Calculated properties

optPBE-vdW predicts that TiLaBN (space group P4/nmm, No. 129) has a N(E) within ~0.2 eV of EF of 0.795 states/eV per atom, a spin polarisation near the Fermi level of -8.35 % and a largest on-site spin moment of 0.791 μB.